First-principles data

Q: What does PBE give for trigonal PtSeTe(11-20) (space group P3m1) (thickness t = 7.8 Å) (remark: doubtful: it includes the strain energy of another functional's geometry)?
A: The surface formation energy is 0.82 J m-2.

Task: estimate the PBE result for monoclinic PdNiSi₂(010) (space group P2₁/m) (thickness t = 3.4 Å).
Answer: surface formation energy 1.48 J m-2

Task: estimate the PET-MAD-S 1.6 (machine-learned potential) result for the (010) surface of InGa2P2As (space group Imm2) (6.0 Å film).
Answer: surface formation energy 0.79 J m-2

Task: estimate the PBE result for tetragonal TaSi₂(001) (space group I4/mmm) (thickness t = 16.3 Å) (remark: doubtful: it includes the strain energy of another functional's geometry).
Answer: surface formation energy 1.92 J m-2

Task: estimate the SevenNet-l3i5 (machine-learned potential) result for monoclinic WMoSi₄(010) (space group P2₁/m) (thickness t = 4.5 Å).
Answer: surface formation energy 1.37 J m-2

Task: estimate the PBE result for the (110) surface of MoSi2-type Hf2Cu (space group I4/mmm) (6.6 Å film) (remark: doubtful: it includes the strain energy of another functional's geometry).
Answer: surface formation energy 1.95 J m-2

Q: What does PBE give for hexagonal LiRh(11-20) (space group P-6m2) (thickness t = 3.9 Å) (remark: doubtful: it includes the strain energy of another functional's geometry)?
A: The surface formation energy is 1.56 J m-2.

Q: What does LDA give for orthorhombic Sc₂InN₃(001) (space group Immm) (thickness t = 19.2 Å) (remark: doubtful: it includes the strain energy of another functional's geometry)?
A: The surface formation energy is 2.98 J m-2.